First-principles data

| formula | space group | system | theory | remark | result |
|---|---|---|---|---|---|
| Al2V4O13 | C2/m | - | DFT-r2SCAN | - | bulk modulus K 157 GPa |
| trigonal TiNiTeO6 | P312 | - | DFT-HSE06 | - | calculated E<sub>g</sub>^dir 4.17 eV; density 5.58 g/cm³; energy relative to competing phases 63 meV per atom |
| TiAl | C2/m | - | DFT-r2SCAN | - | average volume per atom 16.1 Å³/atom |
| NaTaSe2 | R3m | - | r2SCAN+rVV10 | - | magnetization M 0.00 μB/atom |
| Re<sub>2</sub>Al | I4/mmm | (103)-oriented surface | DFT-r2SCAN | - | vacuum work function 5.12 eV |
| orthorhombic Al2YLuO6 | Pmc21 | - | DFT-HSE06 | - | calculated E<sub>g</sub> 7.57 eV |
| Hf<sub>2</sub>Re<sub>3</sub>Al | P6<sub>3</sub>/mmc | (0001)-oriented surface | DFT-r2SCAN | on (0001), O next to Hf, H to Al and Hf | dissociation barrier of adsorbed H<sub>2</sub>O (r2SCAN) 0.32 eV; r2SCAN transition-state energy for H<sub>2</sub>O dissociation -0.9 eV; r2SCAN final-state (FS) energy of H<sub>2</sub>O split into neighbouring adsorbates -2.51 eV |
| LaMgBePN<sub>4</sub> | P1 | gap: HSE06, wavelength: 589, thickness: 500 | r2SCAN with independent particles and HSE06's gap, at 589 nm | - | n at 589 nm (for ħω < direct E<sub>g</sub>) 2.31; birefringence Δn at 589 nm for a photon energy below the direct gap 0.079 |